Task: estimate the r2SCAN result for Al₃NAs₂ in I-4m2, no. 119 ([110] axis strained by +1.5%, remaining dimensions unchanged).
Answer: E_strain 2.142 meV per atom and σ_uniaxial (tensile > 0) 2.602 GPa

Q: What does WC give for MgCd₂Te₃ in P3m1, no. 156?
A: The calculated VBM–CBM gap is 0.90 eV.

Task: estimate the SCAN+rVV10 result for Pt9Al2Sn in P-3m1.
Answer: heat of formation -0.70 eV/atom

Q: What does HSE06 give for Hf₂Ti₃N₄ in P-3m1, no. 164?
A: The calculated VBM–CBM gap is 0.00 eV.

Q: What does r2SCAN give for Ga₃AlP₂As₂ in R3m, no. 160?
A: The average volume per atom is 21.5 Å3/atom.

Task: estimate the PBEsol result for Ag₄CuAu₃Sb₄ in I-42m, no. 121.
Answer: lowest optical phonon frequency at Γ (imaginary shown as negative) 24.50 1/cm

Task: estimate the r2SCAN result for CoCu4Sn in F-43m (remark: not the ground state; doubtful).
Answer: net magnetic moment μ 0.33 μB per atom

Q: What does LDA (VWN) give for IrPtGe₄ in P4/mmm, no. 123?
A: The average DOS within approximately ±0.2 eV of the Fermi level is 0.254 states/eV per atom.

Q: What does optB88-vdW give for LaCu₂Hg₂ in Fmmm, no. 69?
A: The average DOS within approximately ±0.4 eV of the Fermi level is 0.598 states/eV per atom.

Q: What does PBEsol give for YScInGa in F-43m?
A: The average DOS within approximately ±0.2 eV of the Fermi level is 0.518 states/eV per atom, the Fermi-surface average of vF is 3.787 10⁵ m/s, the G_VRH is 25.14 GPa, the VRH Young's modulus is 67.44 GPa, the elastic stiffness c11 is 81.48 GPa and the elastic stiffness c12 is 65.38 GPa.

Q: What does HSE06 give for MgCd₄S₅ in I-4, no. 82?
A: The me* is 0.20 m_e.

Task: estimate the PBEsol+U result for CdMgZnTe3 in Cc.
Answer: me* 0.11 m_e

Q: What does r2SCAN give for NaLiTeO₄ in I-4, no. 82 ([110] axis strained by +2.4%, remaining dimensions unchanged)?
A: The E_strain is 1.376 meV per atom and the σ_uniaxial (tensile > 0) is 1.129 GPa.

Task: estimate the HSE06 result for Cs₆OSe₂ in P-3m1, no. 164.
Answer: calculated VBM–CBM gap 2.79 eV

Q: What does r2SCAN give for AgCu3O2 in P2 (on the lattice of InCu3O2)?
A: The nearest-neighbor distance averaged over all atoms is 1.927 angstrom and the average distance from the Ag site to its 2 nearest neighbors is 2.313 angstrom.

Task: estimate the WC result for wurtzite BeO in P6₃mc, no. 186 (+1% equibiaxial strain in (10-10)).
Answer: E_strain 1.794 meV per atom and mean biaxial stress (tension positive) 4.729 GPa

Q: What does PET-OMAD-S (machine-learned potential) give for Nb₂BP in P6₃/mmc, no. 194?
A: The compression modulus is 198 GPa.

Task: estimate the r2SCAN result for Sn2Cd3Se2Te3 in R3m.
Answer: average DOS within approximately ±0.2 eV of the Fermi level 0.136 states/eV per atom

Q: What does HISS+SOC give for L12 ZrAl₃ (remark: without LO-TO splitting)?
A: The highest Γ-point phonon frequency is 338 1/cm.

Task: estimate the vdW-DF3-opt1 result for NiCuAl₂ in I-4m2, no. 119.
Answer: average volume per atom 12.4 Å3/atom

Q: What does MS2 give for CaMgPd₂Si₂ in P-3m1, no. 164?
A: The heat of formation is -0.56 eV/atom.

Task: estimate the PBEsol result for Pt₆CdAg₃ in Pm, no. 6 (+2.25% equibiaxial strain in (010)) (remark: without LO-TO splitting).
Answer: highest Γ-point phonon frequency 196 1/cm

Task: estimate the PET-OMAD-S (machine-learned potential) result for Mg₄SiGe in R-3m, no. 166.
Answer: average volume per atom 21.2 Å3/atom

Task: estimate the PBEsol result for TlSbTeO₆ in P312, no. 149 (ε_biax = +2% in the (0001) plane, all other strains zero).
Answer: ε(0) 12.6